Calculated properties

When Pb₃SnSeTe₂S (Pmm2, No. 25) (Pmm2 order with 62% unlike pairs) is calculated with r2SCAN, the energy per atom referenced to the Pmm2-ordered phase with 46% unlike pairs is 15.16 meV per atom.